With r²SCAN, we obtain for molybdenum segregated at the Cu(111)∥N-terminated wz-AlN(000-1) coincidence interface (most stable site, one solute atom per 0.72 nm², matched at 13:9 surface cells, rotated by 13.9°, AlN strained by -2.2% and -2.2%) (remark: an idealized interface, with no sites tried inside the AlN) a shortest Mo-N distance from the solute of 2.24 Å, a shortest Mo-Cu distance from the solute of 2.55 Å, a shortest Mo-Al distance from the solute of 2.83 Å, a Bader charge of the Mo solute of 1.16 e, a Hirshfeld magnetic moment of the Mo solute of 1.81 μB and a Voronoi volume of the Mo solute of 13.2 Å³.